{"compound": "Zr4Al3", "space_group": "#191", "system": "Al_Zr center, Zr(2d) site", "method": "r²SCAN + defect scattering theory", "remark": "not checked against measurements", "residual resistivity in the dilute limit (averaged over directions) [μΩ cm per at.%]": 19.5, "residual resistivity in the dilute limit (along a) [μΩ cm per at.%]": 26.8, "residual resistivity in the dilute limit (along c) [μΩ cm per at.%]": 4.80}